DFT results

Q: What does r2SCAN meta-GGA give for GdN5YZr3 in R3m (remark: the magnetic order is undecided)?
A: The maximum local moment m_max is 6.90 μB, the Js is 0.63 T, the absolute value of the spin polarization at EF is 0.0 % and the energy advantage of parallel spin alignment over the best alternative arrangement is 2 meV per magnetic atom.

Q: What does r²SCAN+U give for Fe3Mn4Nb3O20 in Cmmm (remark: the magnetic order is undecided)?
A: The maximum local moment m_max is 3.99 μB, the Js is 0.11 T and the energy advantage of parallel spin alignment over the best alternative arrangement is -24.5 meV per magnetic atom.

Q: What does r²SCAN+U give for B2Ba12Cr10O31 in R3 (remark: the magnetic order is undecided)?
A: The maximum local moment m_max is 2.39 μB, the Js is 0.00 T and the energy advantage of parallel spin alignment over the best alternative arrangement is -93 meV per magnetic atom.

Task: estimate the r²SCAN+U result for FeO8RbS2 in C2/m.
Answer: maximum local moment m_max 4.06 μB, Js 0.00 T and energy advantage of parallel spin alignment over the best alternative arrangement -9 meV per magnetic atom